Simulation summary

When an O atom (bonded to 4 In; 3.50 Å from the defect) at an O vacancy (charge 0; the missing O was bonded to 4 In; nearest metals In at 1.9 Å, In at 2.0 Å, In at 2.4 Å, In at 2.5 Å and In at 3.6 Å) in In2O3 with an amorphous structure is calculated with DFT-r2SCAN (remark: not checked against measurements; a learned potential made the glass; it may ionize in a larger cell; with the core hole its sign may differ), the initial-state chemical shift of the O 1s binding energy from its mean in the defect-free film is 0.21 eV and the initial-state contribution to the O 1s binding energy shift, referenced to the same atom with no defect present is -0.15 eV.

When an O atom (bonded to 1 In and 2 Ga; 2.00 Å from the defect) at interstitial H (charge +1; as a hydroxyl; nearest metals Zn at 2.3 Å, Ga at 2.5 Å, Ga at 2.6 Å, Zn at 2.7 Å and Ga at 3.1 Å) in In-Ga-Zn oxide (amorphous, 1:3:6 metal atomic ratio) is calculated with DFT-r2SCAN (remark: not checked against measurements; a learned potential made the glass; without the cell's charged background, about 0.2 eV higher per unit of positive charge; with the core hole its sign may differ), the initial-state chemical shift of the O 1s binding energy from its mean in the defect-free film is 0.51 eV and the initial-state contribution to the O 1s binding energy shift, referenced to the same atom with no defect present is 0.19 eV.

When an O atom (bonded to 2 In and 1 Zn; 2.84 Å from the defect) at interstitial H (charge -1; as a hydroxyl; nearest metals Zn at 2.5 Å, Ga at 2.7 Å, In at 2.7 Å, Zn at 2.7 Å and In at 2.9 Å) in In-Ga-Zn oxide (amorphous, 3:1:1 metal atomic ratio) is calculated with DFT-r2SCAN (remark: not checked against measurements; a learned potential made the glass; it may ionize in a larger cell; metals trap two of the electrons, and in HSE06 such forms are almost never as stable as charge +1; without the cell's charged background, about 0.2 eV higher per unit of positive charge; with the core hole its sign may differ), the initial-state chemical shift of the O 1s binding energy from its mean in the defect-free film is -0.93 eV and the initial-state contribution to the O 1s binding energy shift, referenced to the same atom with no defect present is -0.16 eV.

When an O atom (bonded to 3 In and 1 Zn; 3.96 Å from the defect) at an O vacancy with one H 3.7 Å away (charge -1; as H on metal; the missing O was bonded to 2 Ga and 1 Zn; the metals nearest to the vacant site are Zn at 1.4 Å, In at 1.9 Å, Zn at 2.3 Å, Ga at 3.0 Å and Zn at 3.3 Å) in In-Ga-Zn oxide (amorphous, 1:1:2 metal atomic ratio) is calculated with DFT-r2SCAN (remark: not checked against measurements; a learned potential made the glass; metals trap two of the electrons, and in HSE06 such forms are almost never as stable as charge +1; without the cell's charged background, about 0.2 eV higher per unit of positive charge; with the core hole its sign may differ), the initial-state chemical shift of the O 1s binding energy from its mean in the defect-free film is -0.49 eV and the initial-state contribution to the O 1s binding energy shift, referenced to the same atom with no defect present is -0.29 eV.

We ran DFT-r2SCAN on an O atom (bonded to 3 In; 2.98 Å from the defect) at an O vacancy holding two H (charge +2; as one H on metal and a hydroxyl; the missing O was bonded to 3 In and 1 Ga; nearest metals Ga at 1.8 Å, In at 2.2 Å, In at 2.5 Å, In at 2.8 Å and In at 3.6 Å) in amorphous In-Ga-Zn oxide (In:Ga:Zn = 10:1:1) (remark: not checked against measurements; a learned potential made the glass; includes a lasting rearrangement of the glass; without the cell's charged background, about 0.2 eV higher per unit of positive charge; with the core hole its sign may differ) and found that its initial-state chemical shift of the O 1s binding energy from its mean in the defect-free film is 0.02 eV and its initial-state contribution to the O 1s binding energy shift, referenced to the same atom with no defect present is 0.14 eV.

We ran DFT-r2SCAN on an O atom (bonded to 3 Ga; 2.94 Å from the defect) at interstitial H (charge -1; as a hydroxyl; nearest metals Ga at 2.4 Å, Ga at 2.5 Å, Ga at 2.6 Å, Ga at 3.1 Å and Ga at 3.2 Å) in amorphous Ga-Zn oxide (Ga:Zn = 5:1) (remark: not checked against measurements; a learned potential made the glass; metals trap two of the electrons; includes a lasting rearrangement of the glass; without the cell's charged background, about 0.2 eV higher per unit of positive charge; with the core hole its sign may differ) and found that its initial-state chemical shift of the O 1s binding energy from its mean in the defect-free film is 0.38 eV and its initial-state contribution to the O 1s binding energy shift, referenced to the same atom with no defect present is 0.21 eV.

When an O atom (bonded to 1 Ga and 3 Zn; 3.72 Å from the defect) at an O vacancy (charge +2; the missing O was bonded to 3 Zn; nearest metals Zn at 1.8 Å, Zn at 1.9 Å, Ga at 3.0 Å, Ga at 3.1 Å and Ga at 3.2 Å) in amorphous Ga-Zn oxide (Ga:Zn = 1:2) is calculated with DFT-r2SCAN (remark: not checked against measurements; a learned potential made the glass; includes a lasting rearrangement of the glass; without the cell's charged background, about 0.2 eV higher per unit of positive charge; with the core hole its sign may differ), the initial-state chemical shift of the O 1s binding energy from its mean in the defect-free film is 0.56 eV and the initial-state contribution to the O 1s binding energy shift, referenced to the same atom with no defect present is 0.20 eV.

When an O atom (bonded to 2 In and 1 Ga; 2.55 Å from the defect) at an O vacancy holding one H (charge +1; as H on metal; the missing O was bonded to 1 In and 2 Ga; nearest metals Ga at 1.7 Å, In at 2.1 Å, Ga at 2.3 Å, Ga at 3.2 Å and Ga at 3.4 Å) in amorphous In-Ga oxide (In:Ga = 1:5) is calculated with DFT-r2SCAN (remark: not checked against measurements; a learned potential made the glass; without the cell's charged background, about 0.2 eV higher per unit of positive charge; with the core hole its sign may differ), the initial-state chemical shift of the O 1s binding energy from its mean in the defect-free film is 0.17 eV and the initial-state contribution to the O 1s binding energy shift, referenced to the same atom with no defect present is 0.20 eV.